- Pd6Sn2Si, (10-10)-oriented slab, about 12 Å thick (on the ordered crystal's own axes): HISS+SOC calculated band gap Eg 0.00 eV
- RhPt (R-3m): HSE06 average DOS within approximately ±0.2 eV of the Fermi level 1.090 states/eV per atom, mean Fermi velocity ⟨vF⟩ 5.006 10⁵ m/s